Calculated properties

r²SCAN+rVV10 run on 6-layer stack of H-MoTe2 in AbA BcB CaC AbA BcB CaC stacking, stacking listed bottom to top, anions in uppercase (remark: not checked against measurements) finished: CBM weight on layer 5 from the bottom = 1 %, CBM weight on layer 6 from the bottom = 0.00 %
r²SCAN+rVV10 run on 6-layer MoSe2 with AbA BcB AbA BcB AbA BcB stacking, stacking listed bottom to top, anions in uppercase (remark: not checked against measurements) finished: CBM weight on layer 5 from the bottom = 20 %, CBM weight on layer 6 from the bottom = 5 %
HSE06 on r²SCAN+rVV10 geometries run on 6-layer WSe2 with AbA BcB AbA BcB AbA BcB stacking, stacking listed bottom to top, anions in uppercase (remark: not checked against measurements) finished: CBM weight on layer 5 from the bottom = 20 %, CBM weight on layer 6 from the bottom = 6 %
rev-vdW-DF2 with spin-orbit coupling run on 6-layer stack of InSe in AbbA BccB CaaC AbbA BccB CaaC stacking, stacking listed bottom to top, anions in uppercase (remark: not checked against measurements) finished: CBM weight on layer 5 from the bottom = 18 %, CBM weight on layer 6 from the bottom = 16 %